Simulation summary

| formula | symmetry | case | functional | result |
|---|---|---|---|---|
| AgMoP₂S₆ | No. 13 | - | PBEsol+DMFT | largest long-lived d-shell local moment in the paramagnetic state 0.493 μB; largest instantaneous d-electron local moment 1.812 μB; quasiparticle mass renormalisation 1.735 |
| CoRuP₂ | No. 11 | - | PBEsol+DMFT | largest long-lived d-shell local moment in the paramagnetic state 0.088 μB; largest instantaneous d-electron local moment 1.425 μB; quasiparticle mass renormalisation 1.177 |
| BaCrS2 | P4/nmm | -1.5% biaxial strain in the (001) plane | PBEsol+DMFT | largest long-lived d-shell local moment in the paramagnetic state 3.705 μB; largest instantaneous d-electron local moment 3.859 μB |
| Fe6GaGe | P-6m2 | -1% biaxial strain in the (0001) plane | PBEsol+DMFT | largest long-lived d-shell local moment in the paramagnetic state 1.579 μB; largest instantaneous d-electron local moment 2.240 μB; quasiparticle mass renormalisation 4.036 |
| Ca₂TcO₄ | No. 139 | - | PBEsol+DMFT | largest long-lived d-shell local moment in the paramagnetic state 1.152 μB; largest instantaneous d-electron local moment 2.030 μB; quasiparticle mass renormalisation 2.549 |
| BaPd3O4 | Cmmm | - | PBEsol+DMFT | largest long-lived d-shell local moment in the paramagnetic state 0.013 μB; largest instantaneous d-electron local moment 0.769 μB |
| Hf₃V₄N₇ | No. 12 | in the Hf₃Nb₄N₇ lattice | PBEsol+DMFT | largest long-lived d-shell local moment in the paramagnetic state 0.256 μB; largest instantaneous d-electron local moment 1.757 μB; quasiparticle mass renormalisation 1.441 |
| Heusler Co₂MnGa | No. 225 | ε_biax = +3.6% in the (001) plane, all other strains zero | PBEsol+DMFT | largest long-lived d-shell local moment in the paramagnetic state 3.377 μB; largest instantaneous d-electron local moment 3.574 μB |